cubic GeTe(110)/TiPtSn(110) by r2SCAN+rVV10 with HSE06 band edges → valence band offset of the film with respect to the substrate 0.406 eV, conduction band offset of the film with respect to the substrate -0.518 eV
SrTiO3(100)/AuBr(001) by r2SCAN+rVV10 with HSE06 band edges → valence band offset of the film with respect to the substrate 0.693 eV, conduction band offset of the film with respect to the substrate 1.52 eV
P-3m1 PtS2(0001) on R-3m BaGeF6(11-20) by r2SCAN+rVV10 with HSE06 band edges → valence band offset of the film with respect to the substrate 4.66 eV, conduction band offset of the film with respect to the substrate -2.69 eV
rhombohedral BaTiO3(11-20)/SnO2(110), fit 4 by r2SCAN+rVV10 with HSE06 band edges → valence band offset of the film with respect to the substrate 0.299 eV, conduction band offset of the film with respect to the substrate 1.11 eV